DFT results

ZnSiAsSb (R3m), -0.5% biaxial strain in the (0001) plane / PBE / density of states within about 0.2 eV of the Fermi level 0.346 states/eV per atom / mean Fermi velocity 4.359 10⁵ m/s / energy relative to the unstrained cell 0.552 meV/atom / mean in-plane stress, positive in tension -0.538 GPa
NbTiSi4 (Amm2, No. 38) / PBE / density of states within about 0.2 eV of the Fermi level 0.417 states/eV per atom